1. tetragonal Rb₄MgH₆ (space group P4/mnc): DFT-r2SCAN quadrupole coupling size (Mg) 7.25 MHz, highest NQR line (Mg) 2.17 MHz